With r²SCAN, we obtain for Cu3In3O8 (space group C2/m) a V/N of 12.0 Å³/atom.
With r²SCAN, we obtain for a neutral Si vacancy (VSi) in alpha'-strontium orthosilicate a vacancy-induced change in total magnetic moment of 0.00 Bohr magnetons.
With r²SCAN, we obtain for Gd24Ga7AlO48 (space group Cm) (remark: the magnetic order is undecided) a maximum magnetic moment on an individual atom of 6.86 Bohr magnetons, a magnetization of 0.00 T and an energy advantage of parallel spin alignment over the best alternative arrangement of -3 meV per magnetic atom.
Calculations on YNbRu2 (space group P4/mmm) with r²SCAN yield a modulus of elasticity in shear of 69 GPa and a modulus of elasticity in tension of 183 GPa.
Calculations on a neutral S vacancy (VS) in CuHg2AlS4 (space group I-4, No. 82) (S-rich conditions) with r²SCAN yield a formation energy of 2.08 eV.
With r²SCAN, we obtain for a neutral S vacancy (VS) in Er7PtS5 (space group Cmcm, No. 63) (remark: 4f moments left out) a vacancy-induced change in total magnetic moment of 0.00 Bohr magnetons.
Calculations on 3R delafossite YCuO2 with r2SCAN+rVV10 yield a hole polaron level above the VBM of 0.65 eV and a self-trapped hole (STH) binding energy of 0.154 eV.
With r²SCAN, we obtain for LuFe10Si2 (space group C2/m, No. 12) a total magnetic moment per atom of 1.84 μB/atom.
With r²SCAN, we obtain for V2Mn3Ga (space group Cmmm) a total magnetic moment per atom of 0.70 μB/atom.
Calculations on CuZr3(P2O7)4 (space group P1, No. 1) with PBE0 (remark: the magnetic order is undecided) yield a total magnetic moment per atom of 0.07 μB/atom.
With r2SCAN+rVV10, we obtain for the BiP5 (010) surface (space group Cmc21, No. 36) an ionization energy of 4.56 eV.
Calculations on LuBi24Ga7O48 (space group Cm, No. 8) with r2SCANh yield an E_form of -1.44 eV per atom.
With HSE06, we obtain for 2H-LiNbS2 a calculated E_gap of 1.14 eV.
Calculations on Ti2SnO6 (space group P42/mnm, No. 136) with r²SCAN yield a V/N of 11.0 Å³/atom.
Calculations on the CuGeAsTe (010) surface (space group Pca21, No. 29) with r2SCAN+rVV10 yield a surface energy per unit area of 0.41 J m-2.
Calculations on Sc5Sb4Te (space group Immm, No. 71) with r²SCAN yield a D_calc of 5.48 g/cm³, an energy above the convex hull of competing phases of 6 meV per atom, a cohesion energy of 4.44 eV per atom and a N(EF) of 0.26 per eV per atom.